compound	symmetry	case	functional	result
monoclinic lithium metaplumbate	C2/c	-	r2SCAN	density 6.97 g/cm³; energy above competing phases -36 meV/atom; cohesive energy 4.00 eV/atom
monoclinic AgCd11Zn4Te15Br	Cm	non-spin-polarized	HSEsol	volume 32.4 Å³ per atom
cubic Hf32C31	Pm-3m	-	r2SCAN	density 12.63 g/cm³; cohesive energy 8.06 eV/atom; states at Fermi level 0.125 per eV per atom
Lu2PtSi3	P6/mmm	-	r2SCAN	net moment 0.00 μB per atom
FeB-type TiSi	Pnma	(110) surface	r2SCAN	surface energy 1.91 J/m²
monoclinic CsSc12Si2Te12	P2/m	-	r²SCAN+rVV10	density 5.22 g/cm³; energy above competing phases 46 meV/atom; cohesive energy 4.67 eV/atom; states at Fermi level 0.41 per eV per atom
Cu7Se4	I41/amd	(101) surface	r2SCAN	surface energy 0.34 J/m²
NaLiF2	P4/mmm	-	HSE06	computed least direct gap 9.50 eV